Crystal, Symmetry, System, Method, Isotropic Poisson ratio (VRH), experiment
Li, Im-3m, relaxed from bcc, DFT-r2SCAN, 0.353, Poisson's ratio = 0.359 (bcc)